crystal  case  theory  remark  nuclear quadrupole coupling constant C_Q of ⁶⁷Zn [MHz]
amorphous InGaZnO4  Zn atom (bonded to 4 O; 3.42 Å from the defect) at an O vacancy (charge 0; the missing O was bonded to 1 In, 1 Ga and 2 Zn; nearest metals Zn at 1.5 Å, Ga at 2.0 Å, Zn at 2.3 Å, In at 2.9 Å and Ga at 3.3 Å)  HSE06 on r²SCAN geometries  such values missed their lab check; a learned potential made the glass; the sign means little, as η is near 1  17.6